MoWSSe3 in Pmc21 by MACE-MPA-0+D3(BJ) (machine-learned potential) → enthalpy of formation -0.72 eV atom⁻¹